Calculated properties

## BaF2 (111), reaction Ba* + F* + HCl(g) → BaCl* + HF(g) at a top Ba atom (originally bonded to 7 F), surface unit cell of 1.48 nm²
r²SCAN+rVV10 results
remark: not checked against measurements
ΔE_rxn for the ligand-uptake step: -0.29 eV

## ordered Hf0.5Zr0.5O2 (space group Pc), Sc-N pair (Sc(Hf)–N(O)), polar orthorhombic phase, Hf and Zr in alternate (001) planes, charge +1, spin 1/2, on the O site with 2 Hf and 1 Zr at a mean 2.11 Å, about C1 symmetry, nucleus: Zr with 7 O at 2.04 to 2.44 Å, 3.25 Å from the atom with the most spin
DD-PBE0 on HSE06 geometries results
remark: the isotropic part lacks core polarization
⁹¹Zr anisotropic hyperfine coupling constant b (A∥ = a + 2b): -2.14 MHz

## hydroxylated α-Al2O3(0001), with 5.1 terminal OH and 5.1 bridging OH per nm², recoil ejection of Al(OH) from the surface, center-of-mass impulse on Al(OH) along the outward normal, with its Al atom 2.31 Å below the highest atom and 3 Al-O bonds to the substrate, cell area 1.37 nm², T = 0 K
r2SCAN results
mean Al–O anchoring bond length, pre-kick: 1.78 Å
Al-O interatomic distance within the group, before the kick: 1.70 Å
O-H interatomic distance within the group, before the kick: 0.96 Å
sum of Bader charges over the group's atoms prior to recoil: 1.66 e
q(Al) of the kicked atom (Bader partitioning, before recoil): 2.47 e
mean Bader charge on the bonded O neighbors before the kick: -1.62 e

## bare monoclinic HfO2(-111), C atom (in C12H10Co2O6; bonded to O, C and 2 Co) of reacted dicobalt hexacarbonyl tert-butylacetylene (rearranged), coverage 0.76 per nm²
HSE06 ΔSCF on r²SCAN+rVV10 geometries results
remark: not checked against measurements; other products may be lower; less sure, as electrons probably drifted into a level that the hole pulls down
core-level C 1s binding-energy shift (relative to C bonded to O and Co in gaseous CCTBA, a mean over 6 such atoms): -1.64 eV

## amorphous In-Ga-O with In:Ga = 3:1, O atom (bonded to 3 In and 1 Ga at 2.03 to 2.40 Å), no defects, quench #5
HSE06 on r²SCAN geometries results
remark: such values missed their lab check; a learned potential made the glass
electric quadrupole coupling constant C_Q of the O-17 nucleus: -3.16 MHz

## gaseous GaCl2(OtBu), name: (tert-butoxo)dichlorogallium
G0W0@ωB97X-D3(BJ)//ωB97X-D3(BJ) results
remark: not checked against measurements
BE of occupied level 2 (levels counted from the highest, degeneracies grouped): 11.9 eV
BE of occupied level 3 (levels counted from the highest, degeneracies grouped): 12.2 eV
BE of occupied level 4 (levels counted from the highest, degeneracies grouped): 12.5 eV
BE of occupied level 5 (levels counted from the highest, degeneracies grouped): 12.9 eV
BE of occupied level 6 (levels counted from the highest, degeneracies grouped): 13.2 eV
BE of occupied level 7 (levels counted from the highest, degeneracies grouped): 13.5 eV

## Ta2AlC (space group P63/mmc), interstitial F, most stable site, F next to 3 Al and 2 Ta, F taken from F2 gas
r2SCAN results
remark: not checked against measurements
E_sol (no ZPE): -2.38 eV
dissolution energy including zero-point vibrational energy: -2.37 eV

## product complex of the gas-phase ligand exchange W((CH3)3CN)2(N(CH3)2)2 + BH3 → WH((CH3)3CN)2(N(CH3)2) + BH2N(CH3)2, calculated as a singlet
ωB97X-D3(BJ) results
tungsten–nitrogen distance for the bond that the reaction cleaves: 2.23 Å
W–N Mayer BO (bond cleaved in the reaction): 0.50
boron–hydrogen distance for the bond that the reaction cleaves: 3.77 Å
B–H Mayer BO (bond cleaved in the reaction): 0.00
d(W–H) for the bond formed by the reaction: 1.73 Å
bond order (Mayer) of the W–H bond formed on going from reactants to products: 0.94

## cubic GaAs, S-Ga pair (S(As)–Ga(As)), charge -1, atom: As with 4 Ga at 2.43 to 2.48 Å, 4.0 Å from the defect
PBEsol ΔSCF on r²SCAN geometries results
remark: such values missed their lab check; one k-point can split like atoms by about 0.3 eV
As 3d BE shift vs. pristine crystal: -0.35 eV

## Al2O3 on In0.5Ga0.5As(001) (cation-term.), Ga dangling bond (backed by two As and one O) with Si in place of the Ga (charge +1; spin moment 1 μB; 0.5 Å into the In0.5Ga0.5As from the interface; nearest its centre are Si at 0.0 Å, O at 1.6 Å and As at 2.4 Å) in a stack
PBEsol on HSE06 geometries results
remark: atoms' shifts narrowly missed their lab check; one small model of the interface; the alloy is an ordered stand-in; the defect has rebonded away from its first site
defect-induced O 1s XPS binding energy shift in the initial-state approximation, averaged over 2 atoms located 3.8 Å from the center of the defect: 0.21 eV
initial-state O 1s binding energy shift due to the defect, for a single atom 3.9 Å from the defect centre: 0.22 eV
initial-state Ga 2p binding energy shift due to the defect, for a single atom 4.0 Å from the defect centre: 0.27 eV
initial-state In 3d binding energy shift due to the defect, for a single atom 4.1 Å from the defect centre: 0.24 eV
initial-state In 3d binding energy shift due to the defect, for a single atom 4.2 Å from the defect centre: 0.26 eV
initial-state Al 2p binding energy shift due to the defect, for a single atom 4.2 Å from the defect centre: 0.17 eV

## the transition state of the gas-phase protolysis BBr3 + CH3CH(CH3)OH → BBr2OCH(CH3)2 + HBr, singlet path
ωB97X-D3(BJ) results
length of the developing hydrogen–bromine bond: 1.73 Å
Mayer's bond order for the nascent hydrogen-bromine bond: 0.52

## BiSbTe3 (space group P2/m), Pd at the Bi position, ordered alloy
r²SCAN+rVV10 with HSE06 band edges results
remark: an unsure finite-size correction; spin-orbit coupling matters here, and is left out; less sure for a partly filled d or f shell; a charge may not be stable; this method missed its lab check
(-/3-) charge transition level above the VBM: 0.41 eV
(-/3-) charge transition level below the CBM: 0.20 eV

## vapor-phase conversion of TaH3F2 and AlH3 into TaH4F and AlH2F by exchange of ligands
ωB97X-D3(BJ) results
r_Ta–H (new bond in product 1): 1.76 Å
MBO(Ta–H) for the new bond in the first product: 0.97
Ta Hirshfeld charge (first product): 0.68 e
distance between the newly bonded Al and F atoms in the second product: 1.66 Å
MBO(Al–F) for the new bond in the second product: 1.08
Al Hirshfeld charge (product 2): 0.61 e

## the reaction Ru(PF3)5* → Ru(PF3)4* + PF3* on Ru(0001) precovered with 5.7 NH per nm², 1.59 nm² cell
RPBE//rev-vdW-DF2 results
remark: only an estimate, as no saddle converged
ETS − E(gas-phase reactant): 1.74 eV

## baddeleyite (ZrO2), N-Al pair (N(O)–Al(Zr)), charge +2, at a 3-fold site of O, C1 symmetry, local vibrational mode: the only one
r2SCAN results
kinetic energy distribution (KED) fraction for the N atom in the defect: 0.56
fraction of the mode's kinetic energy on one O atom 1.42 Å from the defect N atom: 0.28
fraction of the mode's kinetic energy on one O atom 1.46 Å from the defect N atom: 0.13
kinetic energy distribution (KED) fraction for the Al atom in the defect: 0.02

## 4-atom palladium nucleus on the clean NiAl(110) surface, lowest total energy among the structures sampled, no cluster-surface reaction
r²SCAN+rVV10 results
remark: this method missed its lab check; a larger cell may hold a lower, longer shape; this method wrongly makes the bulk metal magnetic
energy per atom above the bulk-metal reference: 0.08 eV